## Fe₂V₄Zr₃ [P1̄]
r²SCAN results
mean Bader charge (Zr): 1.14 e
mean Bader charge (V): -0.15 e
mean Bader charge (Fe): -1.41 e

## Pr3Si2S8Cl [C2/c]
r²SCAN results
electrons per atom (filled shells, Pr 5d): 1.7
electrons per atom (filled shells, Si 3p): 2.2
electrons per atom (filled shells, S 3p): 4.7
band centre from the valence band top (filled shells, S 3p): -1.97 eV
electrons per atom (filled shells, Cl 3p): 5.5
band centre from the valence band top (filled shells, Cl 3p): -1.89 eV

## BiGaPd₅ [P4/mmm]
HSE06 results
computed band gap: 0.0 eV

## CaLa3Rh2Si6 [P6/mmm]
r²SCAN results
colour CIELAB (L*): 74
colour CIELAB (a*): -4
colour CIELAB (b*): 3
colour CIELAB (C*): 5